Mo₆CsSe₇ [R3̄], (112̄0)-oriented surface / r2SCAN / work function: 5.01 eV
La2Ga2Se [R-3m], (01-15) surface / r2SCAN+D4 / work function: 3.24 eV
GaZnGd [P6₃/mmc], (112̄4)-oriented surface / r2SCAN / work function: 3.53 eV
NiTi3S6 [R-3], (11-26) surface / r2SCAN / work function: 5.17 eV
Al₄RhCaSi₂ [P4/mmm], (001)-oriented surface / r2SCAN / work function: 2.95 eV
Mn₃Ta₅ [P4̄m2], (110)-oriented surface / r2SCAN / work function: 3.93 eV
MoVHf [Imma], (103)-oriented surface / r2SCAN / work function: 3.81 eV
Tc5Si [C2/m], (201) surface / r2SCAN / work function: 4.50 eV
NbTa₂C₂ [C2/c], (101̄)-oriented surface / r2SCAN / work function: 4.05 eV
SnCoSc [Pnma], (101)-oriented surface / r2SCAN / work function: 3.76 eV
Heusler AlTaNi₂, (211)-oriented surface, spin polarization neglected / r2SCAN / work function: 4.23 eV
In2Sn [C2/m], (201) surface / r2SCAN+rVV10 / work function: 4.16 eV
Sc3SbTe2 [Immm], (010) surface / r2SCAN+rVV10 / work function: 3.46 eV
AuPd₂NaSi₂ [Imma], (130)-oriented surface / r2SCAN / work function: 4.30 eV
BiNbTi₂ [P4₂/mmc], (001)-oriented surface / LDA / work function: 3.94 eV
NiNb₄Ge [I422], (100)-oriented surface, spin polarization neglected / r2SCAN / work function: 3.47 eV
AlB2-type MnB₂ [P6/mmm], (101̄1)-oriented surface / r2SCAN / work function: 4.80 eV [experimental value: MnB2 (P6/mmm): work function = 4.14 eV (thermionic constant term, thermionic emission)]
NdCoAl4 [Pmma], (012) surface, no spin / r2SCAN / work function: 4.13 eV
ZnSc₄ [C2/m], (201̄)-oriented surface / PBEsol / work function: 3.44 eV
InPd₂Y₄Ge₄ [C2/m], (001)-oriented surface / r2SCAN / work function: 2.91 eV
GaTa₄Si [P4/mcc], (332)-oriented surface / r2SCAN / work function: 4.35 eV
La₄SiO₂ [Cmcm], (130)-oriented surface / r2SCAN / work function: 2.67 eV
Mn8Ir [I4/mmm], (100) surface / r2SCAN / work function: 3.71 eV
ZnPtGe [F4̄3m], (110)-oriented surface / r2SCAN / work function: 4.62 eV